{"compound": "Ir2NiSi6", "space_group": "I4/mmm, tetragonal", "method": "optB88-vdW", "volume [Å³/atom]": 15.2}